Computed values

Calculations on SrAlSiO4F (C2/c) with DFT (PBEsol) yield a Debye characteristic temperature from elastic data of 570.2 K.
Calculations on Nb3Mo3Al2 (Pmm2, No. 25) with DFT (PBEsol) yield a Debye characteristic temperature from elastic data of 450.9 K.
With DFT (r2SCAN), we obtain for Rb2LiIrCl6 (I4/m, No. 87) (remark: doubtful) a Debye characteristic temperature from elastic data of 213.2 K.
Calculations on Zn3Al2Te6 (R3, No. 146) with DFT (PBEsol) yield a Debye characteristic temperature from elastic data of 211.1 K.
Calculations on Ga3InAs2Sb2 (Pmm2, No. 25) with DFT-LDA yield a Debye characteristic temperature from elastic data of 262.2 K.
With SOGGA11, we obtain for CaRuSi2 (P4/mmm) a Debye characteristic temperature from elastic data of 367.9 K.
Calculations on Sc2CuAl3 (Cm, No. 8) with hybrid DFT (HSE06) yield a Debye characteristic temperature from elastic data of 524.9 K.
Calculations on BaMgTiSe4 (P4/nbm, No. 125) with DFT (PBEsol) yield a Debye characteristic temperature from elastic data of 176.0 K.
Calculations on CaAgO2 (C2/m, No. 12) with MACE-MPA-0 (machine-learned potential) (remark: doubtful) yield a Debye characteristic temperature from elastic data of 309.7 K.
Calculations on FrCdICl2 (P4/mmm, No. 123) with PET-MAD-S 1.6 (machine-learned potential) yield a Debye characteristic temperature from elastic data of 162.9 K.
Calculations on K2SrNi2S4 (C2/m, No. 12) with MACE-MPA-0 (machine-learned potential) yield a Debye characteristic temperature from elastic data of 220.3 K.
With MACE-MPA-0 (machine-learned potential), we obtain for Li3Ag3In2Al4Se12 (I-4, No. 82) a Debye characteristic temperature from elastic data of 216.0 K.
With DFT (PBEsol), we obtain for LaY2LuO6 (P3m1) a Debye characteristic temperature from elastic data of 337.5 K.
Calculations on Li4SnSiS6 (Cm, No. 8) with DFT (PBEsol) yield a Debye characteristic temperature from elastic data of 295.9 K.
With hybrid DFT (HSE06), we obtain for CaLa2Ir (R3m, No. 160) a Debye characteristic temperature from elastic data of 139.0 K.
Calculations on NiWSe4 (P2/c, No. 13) with DFT (PBEsol) yield a Debye characteristic temperature from elastic data of 260.9 K.
Calculations on YHfCu2 (P4/mmm, No. 123) with DFT (PBEsol) yield a Debye characteristic temperature from elastic data of 263.6 K.
With HISS, we obtain for SrCaOTe (P6_3mc, No. 186) a Debye characteristic temperature from elastic data of 240.1 K.
Calculations on K2MgZrS4 (P2/m) with Hartree-Fock yield a Debye characteristic temperature from elastic data of 370.9 K.
Calculations on InGaSSe (Pmn2_1, No. 31) with DFT (r2SCAN) (remark: doubtful: it relaxed to a cell whose proportions differ from the given one's by over 8%) yield a Debye characteristic temperature from elastic data of 218.3 K.
With DFT (PBEsol), we obtain for ordered Hf0.75Ti0.25C (Pmmm, No. 47) a Debye characteristic temperature from elastic data of 588.9 K.
Calculations on Ta4Nb3 (P6/mmm, No. 191) with DFT (PBEsol) yield a Debye characteristic temperature from elastic data of 249.2 K.
With PET-OMat-S+D3(BJ) (machine-learned potential), we obtain for SrMg5N2Sb2 (I4/mmm, No. 139) a Debye characteristic temperature from elastic data of 432.8 K.
With DFT (PBEsol), we obtain for SnGe2STe2 (P3m1, No. 156) a Debye characteristic temperature from elastic data of 249.7 K.
Calculations on YNiP2 (I-4m2, No. 119) with hybrid DFT (HSE06) yield a Debye characteristic temperature from elastic data of 524.0 K.
Calculations on ordered Sr0.5Ca0.5O (R-3m, No. 166) with AM05 yield a Debye characteristic temperature from elastic data of 525.8 K.
Calculations on NaC2N2Br (C2/m, No. 12) with DFT (PBEsol) yield a Debye characteristic temperature from elastic data of 228.2 K.
Calculations on MgCdHg3O5 (P1, No. 1) with DFT (PBEsol) yield a Debye characteristic temperature from elastic data of 192.8 K.
Calculations on MoSi2-type Ti2Pd (I4/mmm) with DFT (r2SCAN) yield a Debye characteristic temperature from elastic data of 410.1 K.
With GFN1-xTB (tight binding), we obtain for In6NP5 (Pmm2, No. 25) a Debye characteristic temperature from elastic data of 265.0 K.
Calculations on Mg6ZnO7 (R-3m, No. 166) with DFT (PBEsol) yield a Debye characteristic temperature from elastic data of 822.1 K.
Calculations on Sc3Bi2Se (Immm) with HSEsol yield a Debye characteristic temperature from elastic data of 283.8 K.